Computed values

Compound & Space group & Functional & Density of states within about 0.2 eV of the Fermi level [states/eV per atom] \\
\hline
AgPtY & Cmcm & hybrid DFT (HSE06) & 0.378 \\
SrMgAgSi2 & I-4m2 & r2SCAN+D3(BJ)-ATM & 0.205 \\